Simulation summary

1. TiSiC2 [R3m]: sX-LDA calculated minimum vertical band gap 1.943 eV
2. TaVPt6 [Cmmm, #65], (001) in-plane biaxial strain of +1.6%: r2SCAN first-shell Pt bond distance (max.) 2.822 angstrom, εzz (z normal to the (001) plane) -1.053 %
3. wurtzite CdSe, +3.38% shear, axes [1-100] and [0001]: r2SCAN mean nearest-neighbour distance 2.653 angstrom, minimum first-shell distance around Se 2.653 angstrom, first-shell Se bond distance (max.) 2.661 angstrom
4. BaSr2Ca2Mg [I-4m2]: HSE03 DOS near EF (about ±0.4 eV) 1.050 states/eV per atom, mixing enthalpy with respect to P4/mmm BaCa4Mg and P4/mmm BaSr4Mg 6.91 meV atom⁻¹